Formula & Functional & Remark & Reaction energy with each species adsorbed separately [eV] \\
\hline
elementary step CH$_2$CHCCH$_2$O* + O* → CHCHCCH$_2$O* + OH* on Ru(10-15) & r2SCAN+rVV10//rev-vdW-DF2 & not checked against measurements & 0.00 \\